Task: estimate the r2SCAN result for CoNi$_{3}$Pd$_{2}$ (space group #12).
Answer: bulk modulus B 190 GPa

Task: estimate the r2SCAN+rVV10 result for Li$_{4}$BeAl$_{6}$SiO$_{8}$N$_{4}$ (space group #31).
Answer: bulk modulus B 131 GPa

Task: estimate the LDA result for Rh$_{2}$Pd$_{2}$Be$_{3}$ (space group #107).
Answer: bulk modulus B 229 GPa

Task: estimate the r2SCAN+rVV10 result for MgZnP$_{2}$Se$_{6}$ (space group #4).
Answer: bulk modulus B 30 GPa

Task: estimate the r2SCAN+rVV10 result for RbSbO$_{3}$ (space group #182).
Answer: bulk modulus B 75 GPa

Task: estimate the r2SCAN+rVV10 result for Li$_{2}$Ca$_{3}$Mg$_{2}$Al$_{2}$N$_{6}$ (space group #14).
Answer: bulk modulus B 118 GPa

Task: estimate the PBEsol result for Pt$_{11}$Ge$_{6}$ (space group #115).
Answer: bulk modulus B 183 GPa

Q: What does r2SCAN+rVV10 give for LiCuCdSiSe4 (space group I-4)?
A: The bulk modulus B is 52 GPa.